Calculated properties

Crystal	Symmetry	Theory	Result
AgScS2	C2/m	DFT-r2SCAN	second-order elastic constant C44 34.0 GPa; second-order elastic constant C55 14.2 GPa; second-order elastic constant C66 9.7 GPa; second-order elastic constant C15 31.2 GPa; second-order elastic constant C25 14.7 GPa; second-order elastic constant C35 -0.7 GPa
La3Ni4P4O2	I4/mmm	DFT-r2SCAN	second-order elastic constant C11 223 GPa; second-order elastic constant C12 52.6 GPa; second-order elastic constant C13 81.5 GPa; second-order elastic constant C33 109 GPa; second-order elastic constant C44 55.6 GPa; second-order elastic constant C66 53.5 GPa